DFT results

Calculations on LaScNi4 [F-43m] with DFT-r2SCAN yield a formation energy from the elements of -0.32 eV atom⁻¹. Calculations on PbMn13SeS13 [P1] with DFT-HSE06 yield a formation energy from the elements of -1.09 eV atom⁻¹. Calculations on Ba18Y11IrMo6O54 [P-1] with DFT-r2SCAN yield a formation energy from the elements of -3.10 eV atom⁻¹. Calculations on Ca5Tc6O24 [C2] with DFT-r2SCAN yield a formation energy from the elements of -2.14 eV atom⁻¹. Calculations on InSbO4 [P4/m] with DFT-PBEsol yield a formation energy from the elements of -1.47 eV atom⁻¹. With DFT-r2SCAN, we obtain for Nd10SiO4(AsO4)9 [I-4] a formation energy from the elements of -2.61 eV atom⁻¹. With r2SCAN+rVV10, we obtain for BeCO3 [P4_122] a formation energy from the elements of -2.08 eV atom⁻¹. Experimentally, BeCO3 (phase not stated) has a formation enthalpy of -245 kcal/mol, or -2.12 eV/atom (298.15 K). Calculations on HfTe6 [C2/m] with r2SCAN+D4 yield a formation energy from the elements of -0.43 eV atom⁻¹.